| compound | space group | functional | result |
|---|---|---|---|
| Y2Mn5B4 | Fmmm | r²SCAN | ρ × λ (worst axis) 31.7 ×10⁻¹⁶ Ω m²; current spin polarisation P 15 % |
| AsSe | Pmma, No. 51 | r2SCAN+rVV10 | ρ × λ (worst axis) 959 ×10⁻¹⁶ Ω m² |
| ZrTi4Ga2 | Cmmm, No. 65 | r²SCAN | ρ × λ (worst axis) 53.9 ×10⁻¹⁶ Ω m² |
| ordered Ba0.5Sr0.5Ni2Si | P-6m2, No. 187 | r²SCAN | ρ × λ (worst axis) 289 ×10⁻¹⁶ Ω m² |
| Mg3RhCu2In3 | P-62m, No. 189 | r²SCAN | ρ × λ (worst axis) 18.8 ×10⁻¹⁶ Ω m² |
| SrRuGe | P4/nmm, No. 129 | r2SCAN+rVV10 | ρ × λ (worst axis) 188 ×10⁻¹⁶ Ω m² |
| La2Au3ZnAl4 | P-4m2 | r²SCAN | ρ × λ (worst axis) 24.5 ×10⁻¹⁶ Ω m² |
| Hf3CuAl3Ge2 | P-62m, No. 189 | r²SCAN | ρ × λ (worst axis) 75.1 ×10⁻¹⁶ Ω m² |
| Ca3Au4Zn4 | Immm, No. 71 | r²SCAN | ρ × λ (worst axis) 18.6 ×10⁻¹⁶ Ω m² |
| MnRhZn4 | Immm, No. 71 | r²SCAN | ρ × λ (worst axis) 37.3 ×10⁻¹⁶ Ω m² |
| NbPt6In | P4/mmm, No. 123 | r²SCAN | ρ × λ (worst axis) 72.7 ×10⁻¹⁶ Ω m² |
| CaFe6Ge6 | Immm, No. 71 | r²SCAN | ρ × λ (worst axis) 48.8 ×10⁻¹⁶ Ω m² |
| PtAg5 | Cm, No. 8 | r²SCAN | ρ × λ (worst axis) 12.8 ×10⁻¹⁶ Ω m² |
| SrCo3B2 | P6/mmm, No. 191 | r²SCAN | ρ × λ (worst axis) 21.2 ×10⁻¹⁶ Ω m² |
| WPd3Pt12 | P4/mmm, No. 123 | r²SCAN | ρ × λ (worst axis) 20.7 ×10⁻¹⁶ Ω m²; current spin polarisation P -3 % |
| Mg8IrAg2 | Immm, No. 71 | r²SCAN | ρ × λ (worst axis) 24.6 ×10⁻¹⁶ Ω m² |